Computed values

CHf4O in P21/c
functional: r²SCAN, Reuss's bound at 300 K
Reuss bulk modulus at 300 K by r2SCAN: 175.2 GPa

Y3Ge5 in Fdd2
functional: r²SCAN, Reuss's bound at 300 K
Reuss bulk modulus at 300 K by r2SCAN: 74.3 GPa

orthorhombic LaScO3 in Pnma
functional: r²SCAN, Reuss's bound at 300 K
Reuss bulk modulus at 300 K by r2SCAN: 160.7 GPa

MnP-type PtGe in Pnma
functional: r²SCAN, Reuss's bound at 300 K
Reuss bulk modulus at 300 K by r2SCAN: 150.1 GPa

Cu2CdSiSe4 in Pmn21
functional: r²SCAN+rVV10, Reuss's bound at 300 K
Reuss bulk modulus at 300 K by r2SCAN: 66.8 GPa

CaYBiSe4 in P2/m
functional: r²SCAN, Reuss's bound at 300 K
Reuss bulk modulus at 300 K by r2SCAN: 40.5 GPa

Zr2Ru5SiB2 in P4/mbm
functional: r²SCAN, Reuss's bound at 300 K
Reuss bulk modulus at 300 K by r2SCAN: 251.5 GPa

CdSb2O6 in P-31m
functional: r²SCAN, Reuss's bound at 300 K
Reuss bulk modulus at 300 K by r2SCAN: 109.7 GPa

Hf3MgN4 in Pm-3m
functional: r²SCAN, Reuss's bound at 300 K
Reuss bulk modulus at 300 K by r2SCAN: 250.0 GPa

olivine-type GeHoNaO4
functional: r²SCAN, Reuss's bound at 300 K
Reuss bulk modulus at 300 K by r2SCAN: 95.6 GPa

C4NbZr3 in R-3m
functional: r²SCAN, Reuss's bound at 300 K
Reuss bulk modulus at 300 K by r2SCAN: 242.2 GPa

BiSc3Te2 in Immm
functional: r²SCAN, Reuss's bound at 300 K
Reuss bulk modulus at 300 K by r2SCAN: 61.2 GPa

Ba3In2O6 in I4/mmm
functional: r²SCAN, Reuss's bound at 300 K
Reuss bulk modulus at 300 K by r2SCAN: 94.2 GPa

AsLaS in Pnma
functional: r²SCAN, Reuss's bound at 300 K
Reuss bulk modulus at 300 K by r2SCAN: 72.6 GPa

C2NbTi in I41/amd
functional: r²SCAN, Reuss's bound at 300 K
Reuss bulk modulus at 300 K by r2SCAN: 279.5 GPa

MgZnSn2O6 in R3
functional: r²SCAN, Reuss's bound at 300 K
Reuss bulk modulus at 300 K by r2SCAN: 153.5 GPa